iron monoantimonide in P6_3/mmc, AFM, alternating (10-10) planes by GGA-PBEsol -> net magnetic moment 0.00 μB per atom
thiospinel CuV2S4, under an applied pressure of 6 GPa by vdW-DF-cx -> density of states within about 0.4 eV of the Fermi level 0.747 states/eV per atom, largest spin moment on one atom 0.000 μB